## Zn4Ti3Ge3O16 (space group P1), (101) surface
r2SCAN results
surface energy: 1.06 J m⁻²

## Ta₅N₆ (space group P6₃/mcm)
r2SCAN results
theoretical density: 13.53 g/cc
energy above the lowest-energy combination of other phases: 18 meV per atom
cohesive energy (E_coh): 7.54 eV per atom
N(E_F): 0.35 per eV per atom

## Nb₁₀Ta₂Cu₁₃O₃₆ (space group C2/m)
r2SCAN results
volume per atom: 13.7 Å³/atom

## TiNi5Te2 (space group I4/mmm)
r2SCAN results
ΔH_f: -0.34 eV per atom

## Ga2AlS4 (space group R-3m), no spin
r²SCAN+rVV10 results
volume per atom: 20.4 Å³/atom

## YTlTe₂ (space group R-3m)
r²SCAN+rVV10 results
ΔH_f: -1.24 eV per atom

## Fe₇Si₃O₁₈H₈ (space group P1)
r²SCAN+U+rVV10 results
theoretical density: 3.49 g/cc
energy above the lowest-energy combination of other phases: -3 meV per atom

## kappa-phase W₄Hf₉S
r2SCAN results
shear modulus μ: 47 GPa
Young modulus: 126 GPa

## Ge4TeSe3 (space group P3m1), (0001) surface
r2SCAN results
surface energy: 0.04 J m⁻²

## Mg₇LiTe₇Cl (space group P-4)
HSE06 results
computed bandgap: 2.81 eV

## InVRu₂ (space group Fm-3m)
r²SCAN+rVV10 results
ΔH_f: -0.23 eV per atom

## Zr8Os13Si3 (space group P-3m1), element: Si
r2SCAN results
surface energy of the most stable facet and termination: 1.97 J m⁻²
work function of the most stable termination of the lowest-energy surface: 4.18 eV
proportion of silicon on the lowest-energy crystal face as viewed from above: 33 %